Calculated properties

orthorhombic VAu5 (Cmmm, #65); r2SCAN meta-GGA; net magnetic moment μ 0.00 μB/atom
BaSc4Zn5 (P4/mmm); r2SCAN meta-GGA; net magnetic moment μ 0.00 μB/atom
Cs2CaPuCl6 (Fm-3m); r2SCAN+U; net magnetic moment μ 0.60 μB/atom
Eu2GdUO6 (Fm-3m); r2SCAN+U; net magnetic moment μ 2.20 μB/atom
monoclinic Na2SrNpBr8 (P2/m, #10); r2SCAN+rVV10; net magnetic moment μ 0.25 μB/atom
monoclinic K2AmCl8 (C2/m, #12); r2SCAN+rVV10; net magnetic moment μ 0.45 μB/atom
orthorhombic Sc2ZrZn2 (Cmcm, #63); r2SCAN meta-GGA; net magnetic moment μ 0.05 μB/atom
tetragonal Ti3Fe2Rh (P4/mmm, #123); r2SCAN meta-GGA; net magnetic moment μ 0.14 μB/atom
monoclinic La8Co3Pt2 (C2/m, #12); r2SCAN meta-GGA; net magnetic moment μ 0.00 μB/atom
monoclinic La3Co2Ga4 (C2/m, #12); r2SCAN meta-GGA; net magnetic moment μ 0.00 μB/atom
Tl2AcNp3O12 (C2/m); r2SCAN+U; net magnetic moment μ 0.00 μB/atom
orthorhombic NiPt2B (Pnma, #62); r2SCAN meta-GGA; net magnetic moment μ 0.14 μB/atom